Calculations on a surface Ti atom (bonded to 5 O, and to F of the adsorbate; 2.4 Å below the adsorbate-free surface's top heavy atom) beside reacted F2 (split into 2 × F (on Ti)) on chlorinated rutile TiO2(110), with 2.6 terminal Cl and 2.6 bridging Cl per nm² (surface coverage 0.87 nm⁻²) with r2SCAN on r2SCAN+rVV10 geometries (remark: other products may be lower) yield a ground-state partial charge on Ti from Bader analysis of 2.32 e and a Bader charge of Ti with the core hole (hole charge included) of 2.12 e.